First-principles data

Au1 Bi1 Cu1 Sn1 (P3m1)
functional: DFT (PBEsol)
volume: 21.8 Å³/atom

Fe1 Mn1 Ni6 (P4/mmm), +0.75% equibiaxial strain in (001)
functional: DFT (PBE)
volume: 11.3 Å³/atom